DFT results

Calculations on TaTeS (No. 156) with r2SCAN+rVV10 yield a density of 8.15 g/cm3, a signed distance to the hull of all other phases (positive above) of 100 meV/atom, an E_coh of 5.39 eV/atom and an electronic DOS g(E_F) of 0.67 per eV per atom.
Calculations on LiAg3O2 (No. 72) with r²SCAN yield a density of 7.18 g/cm3, a signed distance to the hull of all other phases (positive above) of -26 meV/atom and an E_coh of 3.31 eV/atom. As measured, it has a density of 7.04 g/cm³.
With r2SCAN+rVV10, we obtain for CsRbSn2Br6 (Amm2) a density of 4.15 g/cm3, a signed distance to the hull of all other phases (positive above) of 24 meV/atom and an E_coh of 3.07 eV/atom.
Calculations on RhIr7 (Fm-3m) with r²SCAN yield a density of 21.25 g/cm3, an E_coh of 6.92 eV/atom and an electronic DOS g(E_F) of 0.92 per eV per atom.